Calculated properties

compound, space group, functional, result
RbAuGeSe3, C2/m, r2SCAN+rVV10, electric field gradient (EFG) Vzz at rubidium nuclei 3.66 ×10²¹ V/m²; Rb-site field-gradient asymmetry parameter 0.04; unsigned quadrupole coupling constant (QCC) of Rb 11.8 MHz; max. NQR freq. (Rb) 5.91 MHz; electric field gradient (EFG) Vzz at germanium nuclei 5.35 ×10²¹ V/m²; Ge-site field-gradient asymmetry parameter 0.97
CuFeAtO6, P42nm, r2SCAN+U, electric field gradient (EFG) Vzz at copper nuclei -5.59 ×10²¹ V/m²; Cu-site field-gradient asymmetry parameter 0.12; unsigned quadrupole coupling constant (QCC) of Cu 29.7 MHz; max. NQR freq. (Cu) 14.9 MHz; electric field gradient (EFG) Vzz at iron nuclei 2.43 ×10²¹ V/m²; Fe-site field-gradient asymmetry parameter 0.91
TlTa(PO4)2, C2/m, r²SCAN, electric field gradient (EFG) Vzz at phosphorus nuclei -5.53 ×10²¹ V/m²; P-site field-gradient asymmetry parameter 0.14
Sc4Ta2C3S3, C2/c, r²SCAN, electric field gradient (EFG) Vzz at tantalum nuclei 14.4 ×10²¹ V/m²; Ta-site field-gradient asymmetry parameter 0.29; unsigned quadrupole coupling constant (QCC) of Ta 1105 MHz; max. NQR freq. (Ta) 235 MHz
LiAg, I41/amd, r²SCAN, electric field gradient (EFG) Vzz at lithium nuclei -0.01 ×10²¹ V/m²; electric field gradient (EFG) Vzz at silver nuclei 1.18 ×10²¹ V/m²; Ag-site field-gradient asymmetry parameter 0.00
Fe2NbAl, P4/mmm, r²SCAN, electric field gradient (EFG) Vzz at iron nuclei -1.51 ×10²¹ V/m²; Fe-site field-gradient asymmetry parameter 0.79; electric field gradient (EFG) Vzz at niobium nuclei 2.81 ×10²¹ V/m²; Nb-site field-gradient asymmetry parameter 0.00; unsigned quadrupole coupling constant (QCC) of Nb 21.7 MHz; max. NQR freq. (Nb) 3.62 MHz
Mo3Al2GeSi3, C2, r²SCAN, electric field gradient (EFG) Vzz at aluminum nuclei -1.64 ×10²¹ V/m²; Al-site field-gradient asymmetry parameter 0.15; unsigned quadrupole coupling constant (QCC) of Al 5.82 MHz; max. NQR freq. (Al) 1.74 MHz; electric field gradient (EFG) Vzz at germanium nuclei -8.32 ×10²¹ V/m²; Ge-site field-gradient asymmetry parameter 0.47
CuInHfTe2Se, Cmcm, r2SCAN+rVV10, electric field gradient (EFG) Vzz at copper nuclei 1.71 ×10²¹ V/m²; Cu-site field-gradient asymmetry parameter 0.38; unsigned quadrupole coupling constant (QCC) of Cu 9.09 MHz; max. NQR freq. (Cu) 4.65 MHz; electric field gradient (EFG) Vzz at indium nuclei -2.45 ×10²¹ V/m²; In-site field-gradient asymmetry parameter 0.01
Ca2PtAlO6, P21/c, r²SCAN, electric field gradient (EFG) Vzz at calcium nuclei -2.32 ×10²¹ V/m²; Ca-site field-gradient asymmetry parameter 0.59; unsigned quadrupole coupling constant (QCC) of Ca 2.29 MHz; max. NQR freq. (Ca) 0.473 MHz; electric field gradient (EFG) Vzz at aluminum nuclei -0.26 ×10²¹ V/m²; Al-site field-gradient asymmetry parameter 0.41
La2CdB10O19, C2, r²SCAN, electric field gradient (EFG) Vzz at lanthanum nuclei -12.1 ×10²¹ V/m²; La-site field-gradient asymmetry parameter 0.33; unsigned quadrupole coupling constant (QCC) of La 60.2 MHz; max. NQR freq. (La) 12.7 MHz; electric field gradient (EFG) Vzz at cadmium nuclei -7.25 ×10²¹ V/m²; Cd-site field-gradient asymmetry parameter 0.39
Rh2ZnIn, P4/mmm, r²SCAN, electric field gradient (EFG) Vzz at rhodium nuclei -1.85 ×10²¹ V/m²; Rh-site field-gradient asymmetry parameter 0.27; electric field gradient (EFG) Vzz at zinc nuclei -0.44 ×10²¹ V/m²; Zn-site field-gradient asymmetry parameter 0.00; unsigned quadrupole coupling constant (QCC) of Zn 1.29 MHz; max. NQR freq. (Zn) 0.386 MHz
In8Ga, I4/mmm, r²SCAN, electric field gradient (EFG) Vzz at gallium nuclei 0.91 ×10²¹ V/m²; Ga-site field-gradient asymmetry parameter 0.00; unsigned quadrupole coupling constant (QCC) of Ga 3.76 MHz; max. NQR freq. (Ga) 1.88 MHz
PdPtSi2, P21/m, r²SCAN, electric field gradient (EFG) Vzz at palladium nuclei 2.84 ×10²¹ V/m²; Pd-site field-gradient asymmetry parameter 0.21; unsigned quadrupole coupling constant (QCC) of Pd 45.3 MHz; max. NQR freq. (Pd) 13.5 MHz
TlAg6O8(NO3), Fmm2, r²SCAN, electric field gradient (EFG) Vzz at thallium nuclei -0.69 ×10²¹ V/m²; Tl-site field-gradient asymmetry parameter 0.14; electric field gradient (EFG) Vzz at nitrogen nuclei -0.98 ×10²¹ V/m²; N-site field-gradient asymmetry parameter 0.15; unsigned quadrupole coupling constant (QCC) of N 0.482 MHz; max. NQR freq. (N) 0.380 MHz
FeNi5Rh4, C2/m, r²SCAN, electric field gradient (EFG) Vzz at iron nuclei 2.95 ×10²¹ V/m²; Fe-site field-gradient asymmetry parameter 0.72
Ba2ZnPuS5, Cmc21, r2SCAN+rVV10, electric field gradient (EFG) Vzz at zinc nuclei 5.52 ×10²¹ V/m²; Zn-site field-gradient asymmetry parameter 0.74; unsigned quadrupole coupling constant (QCC) of Zn 16.3 MHz; max. NQR freq. (Zn) 4.50 MHz